Simulation summary

Compound & Symmetry & Case & Functional & Remark & E_surf [J/m^2] \\
\hline
K2CdSbH & P21/m & (100) surface, 14.1 Å film & LAK & doubtful: it includes the strain energy of another functional's geometry & 0.18 \\
tetragonal Ta5Rh4Pt & P4/mmm, #123 & (110) facet, 8.0 Å thick & PET-OMat-S (machine-learned potential) & - & 2.48 \\